DFT results

According to r²SCAN, Cu2In2S3O in Cm has an effective mass of electrons of 0.30 m_e. According to TPSS, ScAl₅N₆ in P3m1 has an effective mass of electrons of 1.02 m_e. At the r²SCAN level, LiTaNb₂O₈ in Cm (remark: doubtful) shows an effective mass of electrons of 1.47 m_e. According to GGA-PBEsol, BaTa₂O₆ in Pbam has an effective mass of electrons of 3.12 m_e. According to GGA-PBEsol, MgCd₄O₅ in I-4 (remark: doubtful: the gap is so narrow that the bands may be inverted) has an effective mass of electrons of 0.06 m_e. At the rVV10 level, SbN2F5 in Immm shows an effective mass of electrons of 1.31 m_e. At the LDA level, ScInAlN₃ in P3m1 shows an effective mass of electrons of 0.52 m_e. At the LDA level, Na₄Br₃F in Pm-3m shows an effective mass of electrons of 0.35 m_e. At the r²SCAN level, MgIn₂SeSTe₂ in P1 shows an effective mass of electrons of 0.20 m_e. According to r2SCAN+rVV10+SOC, Ba₃Sr₂SnS₆ in C2 (remark: doubtful) has an effective mass of electrons of 0.46 m_e. At the r²SCAN level, MnZn₃Te₄ in P-42m shows an effective mass of electrons of 0.63 m_e. At the r²SCAN level, MgScInS₄ in Imma shows an effective mass of electrons of 0.24 m_e. At the WC level, ZrGeO₄ in Cmmm shows an effective mass of electrons of 0.38 m_e. At the HSE12s+SOC level, MgZnSn₂As₄ in I-4 shows an effective mass of electrons of 0.07 m_e. At the GGA-PBEsol level, Na₂MnGeS₄ in I-4 shows an effective mass of electrons of 1.82 m_e. At the LDA (VWN) level, Sr₂SeH₂ in I4/mmm shows an effective mass of electrons of 0.38 m_e. According to LDA, MgSnCl6 in R-3 has an effective mass of electrons of 0.60 m_e. At the LDA level, CuAgGa₂S₂Se₂ in P1 shows an effective mass of electrons of 0.07 m_e. At the GAM level, CaZn₂SO₆ in R-3 shows an effective mass of electrons of 0.40 m_e. At the PBEsol+D3(BJ) level, Li2BaTe2 in I4/mmm (remark: doubtful) shows an effective mass of electrons of 0.32 m_e. At the r2SCAN+SOC level, YMoN3 in Cmcm shows an effective mass of electrons of 0.86 m_e. At the r²SCAN level, SnGeSeTe in R3m shows an effective mass of electrons of 0.23 m_e. According to r²SCAN, Ga₄SnSb₂Se in I-42m (remark: doubtful: the gap is so narrow that the bands may be inverted) has an effective mass of electrons of 0.02 m_e. At the GGA-PBEsol level, MgZn₃TeS₂Se in Amm2 shows an effective mass of electrons of 0.13 m_e. According to EV93, MgCu₂SiS₂Te₂ in C2 has an effective mass of electrons of 0.24 m_e. At the GGA-PBEsol level, AlNbO₄ in P2/c shows an effective mass of electrons of 1.34 m_e. According to rVV10, RbPN₂ in Fd-3m has an effective mass of electrons of 0.43 m_e. According to rVV10, CaZnAsCl in R-3m has an effective mass of electrons of 0.12 m_e. According to HSE12, LaYO₂H₂ in P-4m2 (1 + 1 superlattice) has an effective mass of electrons of 0.58 m_e. According to r²SCAN, AgHgAsO₄ in I-4 has an effective mass of electrons of 0.39 m_e. At the WC level, K2LiSb in R3m shows an effective mass of electrons of 0.14 m_e. According to PBEsol+D3(BJ), Ca₂AgAlTe₄ in I-42m has an effective mass of electrons of 0.20 m_e.